Calculated properties

compound & symmetry & theory & result \\
\hline
AgTaO3 & R-3c & r2SCAN meta-GGA & calculated band gap 2.32 eV \\
LuScW2N6 & R3 & r2SCAN+rVV10 & volume 11.7 Å³/atom \\